r2SCAN+rVV10 run on 3R-MoS₂, niobium on the molybdenum site (Nb_{Mo}) finished: niobium Bader net charge at a total defect charge of -1 = 1.68 e